Q: What does BEEF-vdW give for a neutral Ga antisite on the Au site (4-fold site) in Ba2Au3InGa4 [No. 115] (cell size N_atoms = 30)?
A: The density of states within about 0.4 eV of the Fermi level is 0.488 states/eV per atom.